Calculated properties

compound & space group & case & functional & Néel temperature in the mean-field approximation (linear response) [K] & θCW (linear response) [K] & linear-response magnon bandwidth W [meV] & linear-response magnon speed [km/s] \\
\hline
RbAgFeF6 & Cccm & transition: Néel & r2SCAN+U linear response & 474 & -186 & 534 & 28.4 \\
Mn₂BaN₂ & I4/mmm & transition: Néel & r2SCAN linear response & 2428 & -4053 & 319 & 80.9 \\
OsFeO₄ & P2₁2₁2 & transition: Néel & r2SCAN+U linear response & 1051 & -856 & 302 & 43.9 \\
TcTa₂K₃O₈F & Cmmm & transition: Néel & r2SCAN linear response & 1334 & -1266 & 289 & 136.0 \\